Calculated properties

triclinic C10H18O4Sn2 (P-1); r²SCAN+rVV10; bulk modulus 13 GPa
tetragonal Zr2TiInC (P4/mmm); r²SCAN; bulk modulus 140 GPa